When Y2TaNbO8 in P2, #3 is calculated with HSE06@PBE, the calculated widest gap in the density of states around EF is 5.559 eV and the calculated energy gap between occupied and unoccupied states is 5.559 eV. When tetragonal WO3 in P4/ncc is calculated with LAK, the calculated widest gap in the density of states around EF is 1.586 eV and the calculated energy gap between occupied and unoccupied states is 1.586 eV. In the lab, WO3 (phase not stated) shows a band gap of 2.7 eV (indirect, approximate). When zinc(II) oxide in I4/mmm, #139 (under -0.8% of biaxial strain in the (001) plane) is calculated with PBEsol, the calculated widest gap in the density of states around EF is 0.855 eV and the calculated energy gap between occupied and unoccupied states is 0.855 eV. In the lab, unstrained ZnO (P63mc) shows a band gap of 3.4 eV (298 K). When a neutral interstitial F atom (F(i)) in bct carbon in I4/mmm, #139 (32-atom cell) is calculated with r²SCAN, the calculated widest gap in the density of states around EF is 1.999 eV and the calculated energy gap between occupied and unoccupied states is 0.000 eV. In experiments on undoped C (diamond, Fd-3m), the band gap is 5.5 eV (bulk).